surface reaction CH2CHCHC_ads → CHCHCHC_ads + H_ads on single-crystal Mo(110); rev-vdW-DF2; carbon-hydrogen distance in the activated complex (bond being broken) 1.55 angstrom; transition-state imaginary-mode wavenumber with immobile slab atoms, sign dropped 1013 1/cm; net Bader charge of the adsorbate at the transition state -1.69 e; change in forward activation energy on including zero-point energy -0.13 eV
pristine Au(111), ordered monolayer of the thiol C6HF5S (R-SH → RS* + ½ H2, R = pentafluorophenyl), grafting density 3.92 molecules/nm², 2 per simulation cell; rev-vdW-DF2 (remark: this kind of calculation missed its lab check; without the metal adatoms that real thiolates bind; such tilts were far too large; without the herringbone reconstruction); average angle between the molecular tails and the surface normal 28 deg
gaseous [GaCl2(OMe)]2; PBE0-D3(BJ); Ga-L bond length (L bound through Cl) 2.122 angstrom; Ga-L bond length (L bound through O) 1.908 angstrom; q_IAO of the central Ga 0.95 e; net Bader charge on the Ga center 1.79 e; r(M···M) between the two central atoms 2.890 angstrom
DEA reaction of an isolated Pt(OH) molecule yielding Pt⁻ and neutral OH; PBE0-D3(BJ)//ωB97X-D3(BJ) (remark: not checked against measurements); reaction threshold energy from thermochemistry at 0 K 1.06 eV
monoclinic HfO2, N in an interstitial position adjacent to a F-for-O substitution, charge 0, at a 3-fold site of O, C1 symmetry, atom: the defect's N, with 1 O and 3 Hf as neighbours; DFT (r2SCAN); on-site force constant along the stiffest axis (all other atoms fixed) 31.2 eV/Å²; self-force constant along the middle principal axis with the rest of the lattice frozen 19.1 eV/Å²; self-force constant along the softest principal axis with the rest of the lattice frozen 11.2 eV/Å²
AlMe2(OiPr) adsorbed on bare Ni(111), coverage 1.20 × 10¹⁴ cm⁻², molecular state; r²SCAN+rVV10 (remark: at best metastable, as a reacted form is lower in r2SCAN+rVV10); shortest Al-Ni bond length between adsorbate and surface 2.34 angstrom; shortest C-Ni bond length between adsorbate and surface 2.12 angstrom; largest change in Al–C bond distance upon adsorption 0.204 angstrom; largest change in C–H bond distance upon adsorption 0.027 angstrom; largest change in Al–O bond distance upon adsorption 0.017 angstrom
amorphous Ta2O5 with 4.7 OH/nm², reaction O-H* + MoO2(acac)2 → O-MoO2(acac)* + Hacac (MoO2(acac)2 = bis(acetylacetonato)dioxomolybdenum), 1.27 nm² surface unit cell; rev-vdW-DF2//r²SCAN+rVV10 (remark: r2SCAN+rVV10 missed its lab check on barriers; a higher saddle may lie on the way; a lower path may exist; one patch of a glass that a learned potential made; the slab has a lower form); energy barrier with respect to the adsorbed state 0.26 eV; saddle-point energy relative to the isolated reactants -1.39 eV
amorphous In-Ga-Zn oxide (In:Ga:Zn = 2:1:1), Ga atom (with a share of the trapped electrons; neighbours O at 1.81, 1.85 and 1.93 Å; nearest metal In at 2.67 Å; 1.91 Å from the defect) at an O vacancy (charge 0; the missing O was bonded to 3 In and 1 Ga; nearest metals In at 1.8 Å, Ga at 1.9 Å, In at 2.6 Å, In at 3.4 Å and In at 3.6 Å); HSE06 on r²SCAN geometries (remark: such values missed their lab check; a learned potential made the glass); C_Q (e²qQ/h) of ⁷¹Ga 16.2 MHz; η_Q 0.68
gas-phase dissociation Zr(OiPr) → Zr + OiPr; PBE0-D3(BJ)//ωB97X-D3(BJ) (remark: not checked against measurements; an atom's spin-orbit lowering may be too small); bond dissociation energy at 0 K 4.82 eV
MgO (magnesium oxide), C-for-O substitution, BTE-RTA, T = 300 K, n_def = 1 × 10^20 cm^-3, charge q = +4, C relaxed into a vacancy–C_i-like complex, phonon–electron scattering omitted; PBEsol (partly with r²SCAN force constants) + T-matrix and Boltzmann transport (remark: the same calculation in r2SCAN missed its lab check on dopants that give free carriers; the defect's scattering is probably a little low); phonon frequency at 50% cumulative lattice thermal conductivity 5.0 THz; phonon mean free path at 50% cumulative thermal conductivity 26 nm
the aqueous reaction HF + In(OH)2(OGa(OH)2(H2O))(H2O) → Ga(OH)3(H2O) + InF(OH)2(H2O), undissociated molecules at 1 mol/L in pure water, no explicit solvent; DLPNO-CCSD(T)/CBS//B3LYP-D4 plus ωB97M-V/SMD solvation (remark: checked against only a few measurements; the continuum hydrates HF too weakly); Gibbs free energy of reaction at 25 °C -8.9 kJ/mol
the aqueous cleavage of the Si-O bond of Si(OH)3-OSiH3 (a cluster model of SiO2) by H2SO4, 3 further explicit waters, etchant at 1 mol/L, its parts already together, associative path; PBE0-D3(BJ)/SMD//B3LYP-D4 (remark: this method missed its lab check); ΔG‡(25 °C, largest rise from reactants or any earlier minimum) 69.2 kJ/mol; common logarithm of the transition-state theory (TST) rate per bond per second with 1 molar pre-associated etchant at 25 °C 0.7
Ru(0001) with its terrace covered by 1.0 Cl per nm², etch step *RuCl3 + *Cl → RuCl4(g) (the Ru is an adatom, and takes Cl from the terrace), surface unit cell of 1.01 nm²; rev-vdW-DF2//r²SCAN+rVV10 (remark: not checked against measurements; a structure isn't fully relaxed; the initial surface has a lower form; the open-shell product is less sure); overall reaction energy to the desorbed products 6.19 eV
Ge (space group Fd-3m), (110)[001] shear loading, all other σ_ij = 0; DFT (r2SCAN); elastic strain energy per atom at a shear strain of 1.4% 0.9 meV/atom; elastic strain energy per atom at a shear strain of 3.5% 5.8 meV/atom; elastic strain energy per atom at a shear strain of 7% 23.1 meV/atom; elastic strain energy per atom at a shear strain of 10.5% 51.4 meV/atom; elastic strain energy per atom at a shear strain of 14% 89.7 meV/atom; elastic strain energy per atom at a shear strain of 17.5% 138.0 meV/atom
methylated amorphous SiO2 with 2.8 Si-CH3/nm² and 1.4 OH/nm² (model of SiOCH), reaction APTES → C9H22NO3Si* + H* (by N-H scission, opening one of the surface's Si-O bonds; APTES = (3-aminopropyl)triethoxysilane), 1.45 nm² surface unit cell; ωB97M-V//r²SCAN+rVV10 (remark: r2SCAN+rVV10 missed its lab check on barriers; one patch of a glass that a learned potential made; the slab may have a lower form); energy barrier with respect to the adsorbed state 1.35 eV; saddle-point energy relative to the isolated reactants -0.14 eV
Al(N(CH3)2)F2 adsorbed on Al/Ir-terminated IrAl(110); RPBE//rev-vdW-DF2 (remark: the same calculation in rev-vdW-DF2 missed its lab check on binding energies); harmonic ΔG_ads at 200 °C, 10 Pa -0.02 eV; harmonic ΔG_ads at 300 °C, 10 Pa 0.28 eV; harmonic ΔG_ads at 400 °C, 10 Pa 0.56 eV
Cl-terminated Si(100)-(2×1), one Cl per surface dimer atom, reaction SnCl4 → SnCl3* + Cl* (opening one of the surface's Si-Si bonds), in-plane cell area 1.18 nm², pressure of the gas 10 Pa; transition-state theory on r²SCAN+rVV10 (remark: this method missed its lab check on sticking probabilities; a lower path may exist; its electronic state is in doubt; the product can fall back, so it assumes a further step that takes 1 s); log10(r_net / s⁻¹) per site at 150 °C, competing reactions neglected -29.0; log10(r_net / s⁻¹) per site at 250 °C, competing reactions neglected -25.8; log10(r_net / s⁻¹) per site at 350 °C, competing reactions neglected -23.7; log10(r_net / s⁻¹) per site at 450 °C, competing reactions neglected -22.1
Cu (space group Fm-3m), W-S pair (W on Cu's site and S on Cu's site), 108-site supercell; DFT (r2SCAN); distance between the tungsten and sulfur atoms in the most energetically favorable arrangement found 2.38 angstrom
α-ThSi2-type LaSi2, relaxed using the r2SCAN functional; r²SCAN + Boltzmann transport with a constant mean free path (remark: not checked against measurements); transverse orbital magnetoresistance ratio averaged over three axes for field times mean free path of 100 T nm 2.1 %; transverse orbital magnetoresistance ratio averaged over three axes for field times mean free path of 1000 T nm 41 %; orbital magnetoresistance with field parallel to current (average of three axes, B times mean free path = 100 T nm) 1.3 %; orbital magnetoresistance with field parallel to current (average of three axes, B times mean free path = 1000 T nm) 25 %
hydroxylated wurtzite ZnO(0001) (5.6 bridging OH/nm²), Zn atom (in C2H5Zn; bonded to C, and to 2 O of the surface) of the adsorbed product of the step O-H* + ZnEt2 → O-ZnEt* + C2H6, coverage 0.92 × 10¹⁴ cm⁻²; r²SCAN ΔSCF on r²SCAN+rVV10 geometries (remark: its lab check passed, but had no case like this; the slab has an unscreened polarization field; the product may have lower forms); final-state term of ΔE_B(Zn 2p3/2) relative to the substrate peak -0.19 eV
2,2,6,6-tetramethyl-3,5-heptanedione (enol) adsorbed on bare TiN(100), coverage 0.56 × 10¹⁴ cm⁻², molecular state; r²SCAN+rVV10; shortest C-Ti bond length between adsorbate and surface 2.30 angstrom; shortest O-Ti bond length between adsorbate and surface 2.01 angstrom; largest change in C–O bond distance upon adsorption 0.188 angstrom; largest change in carbon-carbon bond length on adsorption 0.121 angstrom; largest change in O–H bond distance upon adsorption -0.043 angstrom
sapphire (Al2O3), F-for-O substitution, 1E20 defects/cm3 of charge -1, F shifted off its lattice site (interstitial-like, adjacent vacancy), no phonon scattering by carriers, direction-averaged; HSE06 (partly with r²SCAN force constants) + T-matrix and Boltzmann transport (remark: the same calculation in r2SCAN missed its lab check on dopants that give free carriers; the defect's scattering is probably a little low); phononic thermal conductivity k_ph at 200 K 37.5 W/(m K); phononic thermal conductivity k_ph at 400 K 19.3 W/(m K); phononic thermal conductivity k_ph at 600 K 13.6 W/(m K)
amorphous InGaZnO4 (cooled at 270 K/ps), O atom (bonded to 2 In and 2 Zn at 2.07 to 2.19 Å), defect-free, quenched sample 2; LAK on r²SCAN geometries (remark: such values missed their lab check; a learned potential made the glass); ¹⁷O QCC (C_Q) 3.09 MHz
intermetallic VAl3(101) slab (space group I4/mmm), outer planes as cut: Al/Al/V/Al at depths of 0.0/0.9/1.7/2.6 Å, axes: 3.8 × 3.8 × 8.3 Å; RPBE//rev-vdW-DF2 (remark: not checked against measurements); vacuum work function 3.72 eV
Si3Ge (space group P-4m2) in which In replaces 1.04% of the Si atoms (3.8×10²⁰ cm⁻³), ordered alloy, periodic array of neutral dopants, site beside 2 Si and 2 Ge, at the undoped r2SCAN lattice, site symmetry mm2, no spin-orbit coupling; DFT (r2SCAN) (remark: not checked against measurements; another form is close in energy, and other methods may prefer it); VBM shift upon doping, with host-core alignment 0.125 eV; Bloch character retained by the valence band edge 83 %; percentage contribution of indium to the valence band maximum (VBM) 5.8 %; CBM energy of the doped crystal relative to the pristine CBM, after alignment at the host cores 0.021 eV; band-unfolding weight of the CBM state 99 %; proportion of the CBM wavefunction residing on In 0.5 %
the aqueous cleavage of the Si-H bond of Si(AsH2)(SiH3)(OH)-H (a cluster model of silicon with arsenic) by HF2⁻, 3 further explicit waters, etchant at 1 mol/L, associative path; ωB97M-V/SMD//B3LYP-D4 (remark: this method missed its lab check); ΔG_RC relative to isolated reactants (T = 25 °C) 17.5 kJ/mol; ΔG_TS1 relative to the sum of the isolated reactants (Si–F bond making, T = 25 °C) 48.0 kJ/mol; ΔG_IM relative to the sum of the isolated reactants (adduct intermediate, T = 25 °C) 31.4 kJ/mol; free energy of the second transition state (Si–H bond breaking and hydrogen transfer) with respect to the isolated reactants at 25 °C 57.1 kJ/mol; ΔG_PC relative to isolated reactants (T = 25 °C) -67.2 kJ/mol
uncovered W(110) vs. NH2/NH-terminated amorphous Si3N4 (4.3 and 4.3 per nm² respectively), initial uptake of tetrakis(dimethylamido)hafnium after the inhibitor benzotriazole (100 Pa; a full layer wherever it stays), precursor supplied at 10 Pa; transition-state theory on r²SCAN+rVV10 (no better than guessing on published processes) (remark: this method missed its lab check on sticking probabilities; first steps on ideal surfaces, not a film's selectivity; one patch of a glass that a learned potential made; the limits are for a further step that takes 1 s or no time; the slab has a lower form; this approach missed its lab check on selectivity; uptake on Si3N4 may be too low; uptake on W(110) may be too high); lower bound on log10 of the ratio of uptake rates, W(110) to Si3N4, at 150 °C 40.9; lower bound on log10 of the ratio of uptake rates, W(110) to Si3N4, at 250 °C 33.4; lower bound on log10 of the ratio of uptake rates, W(110) to Si3N4, at 350 °C 28.0; log10(uptake rate on W(110) / uptake rate on Si3N4) at 150 °C, upper limit 50.1; log10(uptake rate on W(110) / uptake rate on Si3N4) at 250 °C, upper limit 40.9; log10(uptake rate on W(110) / uptake rate on Si3N4) at 350 °C, upper limit 34.3
δ′-Al3Li (space group Pm-3m), r2SCAN structure; HSE06 + Boltzmann transport with a constant relaxation time (remark: the same calculation in r2SCAN missed its lab check on Hall coefficients for a constant mean free path; the mean Hall coefficient's sign depends on the scattering that is assumed); ordinary low-field Hall coefficient R_H at 295 K (negative for electrons) 0.195 ×10⁻¹⁰ m³/C
gaseous RuH(CO)4⁻, anion of: tetracarbonylhydridoruthenium; ωB97M-V//ωB97X-D3(BJ); spin multiplicity of the lowest electronic state 1
monoclinic ZrO2 (space group P21/c), N on O's site, threefold O site, charge -1, no free-carrier scattering, 1e20 defects/cm³, averaged over directions; HSE06 (partly with r²SCAN force constants) + T-matrix and Boltzmann transport (remark: the same calculation in r2SCAN missed its lab check on dopants that give free carriers; the defect's scattering is probably a little low; the host's anharmonic force constants fit less well than usual); κ_L (300 K, defect IFC perturbation only) 10.8 W/(m K)
decomposition of adsorbed Al(CH3)2Cl to adsorbed Al(CH3)Cl and adsorbed CH3 on Al-terminated θ-CuAl2(001); harmonic transition-state theory on r²SCAN+rVV10//rev-vdW-DF2 (remark: the same calculation in rev-vdW-DF2 missed its lab check on barriers); log10(k_f/s⁻¹) at 200 °C 8.6; log10(k_f/s⁻¹) at 300 °C 9.2; log10(k_f/s⁻¹) at 400 °C 9.6; log₁₀(k_−1/s⁻¹), reverse step, per site with θ = 1 for each reacting adsorbate, T = 300 °C 9.2; log10 of the fraction of gas-phase collisions with the surface that lead to reaction at 300 °C 0.0
amorphous 1:3:6 indium-gallium-zinc oxide, Zn atom (neighbours O at 1.89 and 1.90 Å; H at 1.73 Å; nearest metal Zn at 2.83 Å; 1.73 Å from the defect) with the most spin in its sphere at an O vacancy holding one H (charge 0; as H on metal; the missing O was bonded to 1 Ga and 3 Zn; nearest metals Zn at 1.8 Å, Ga at 1.9 Å, Zn at 2.2 Å, Zn at 2.7 Å and Zn at 3.5 Å); LAK on r²SCAN geometries (remark: not checked against measurements; a learned potential made the glass; it may ionize in a larger cell; the isotropic part lacks core polarization; this form is never the stable one in HSE06); contact hyperfine coupling to the Zn-67 nucleus 269 MHz; smallest-magnitude principal value of the ⁶⁷Zn hyperfine tensor 256 MHz; principal ⁶⁷Zn HFCC (middle in magnitude) 258 MHz; largest-magnitude principal component of the zinc-67 hyperfine interaction 291 MHz